Simulation summary

Task: estimate the r2SCAN result for cupromolybdite (Cu3Mo2O9).
Answer: nearest neighbours (Mo–O) 1.71 Å and nearest neighbours (Cu–O) 1.86 Å

Task: estimate the r2SCAN result for IrSiSe in P21/c.
Answer: nearest neighbours (Ir–Si) 2.33 Å and nearest neighbours (Si–Se) 2.44 Å

Task: estimate the r2SCAN+U result for Fe(SO4)F in C2/c, No. 15.
Answer: nearest neighbours (S–O) 1.47 Å and nearest neighbours (Fe–F) 1.94 Å

Q: What does r2SCAN give for BiMoO4 in Cmcm?
A: The nearest neighbours (Mo–O) is 1.87 Å and the nearest neighbours (Bi–O) is 2.24 Å.

Q: What does r2SCAN give for AgCu2PS4 in Pmn21?
A: The nearest neighbours (P–S) is 2.08 Å, the nearest neighbours (Cu–S) is 2.28 Å and the nearest neighbours (Ag–S) is 2.51 Å.

Task: estimate the r2SCAN+rVV10 result for Cs2CrCl4 in I4/mmm, No. 139.
Answer: nearest neighbours (Cr–Cl) 2.44 Å and nearest neighbours (Cs–Cl) 3.46 Å

Task: estimate the r2SCAN+rVV10 result for AgIn3As2Se2 in P-4m2, No. 115.
Answer: nearest neighbours (In–As) 2.62 Å, nearest neighbours (In–Se) 2.62 Å and nearest neighbours (Ag–Se) 2.63 Å

Task: estimate the r2SCAN result for V3Te in Pm-3n, No. 223.
Answer: nearest neighbours (V–V) 2.44 Å and nearest neighbours (V–Te) 2.73 Å

Q: What does r2SCAN give for Ba2B10O17 in P-1, No. 2?
A: The nearest neighbours (B–O) is 1.35 Å and the nearest neighbours (Ba–O) is 2.70 Å.

Q: What does r2SCAN+rVV10 give for PbHg2Cl6 in P-1, No. 2?
A: The nearest neighbours (Hg–Cl) is 2.35 Å and the nearest neighbours (Pb–Cl) is 2.85 Å.

Q: What does r2SCAN give for Mn3Cr(PO4)6 in R3, No. 146?
A: The nearest neighbours (P–O) is 1.52 Å, the nearest neighbours (Cr–O) is 1.79 Å and the nearest neighbours (Mn–O) is 1.85 Å.

Q: What does r2SCAN give for Bi12NiO20 in I23, No. 197?
A: The nearest neighbours (Ni–O) is 1.81 Å and the nearest neighbours (Bi–O) is 2.08 Å.

Task: estimate the r2SCAN result for alpha-CuGaO2.
Answer: nearest neighbours (Cu–O) 1.85 Å and nearest neighbours (Ga–O) 1.99 Å

Q: What does r2SCAN+rVV10 give for RaGa2I6 in R3, No. 146?
A: The nearest neighbours (Ga–Ga) is 2.41 Å, the nearest neighbours (Ga–I) is 2.61 Å and the nearest neighbours (Ra–I) is 3.56 Å.

Q: What does r2SCAN give for Ba2NF in R-3m, No. 166?
A: The nearest neighbours (Ba–N) is 2.75 Å and the nearest neighbours (Ba–F) is 2.94 Å.

Task: estimate the r2SCAN+rVV10 result for SnIr2S5 in P2/m, No. 10.
Answer: nearest neighbours (S–S) 2.24 Å, nearest neighbours (Ir–S) 2.32 Å and nearest neighbours (Sn–S) 2.39 Å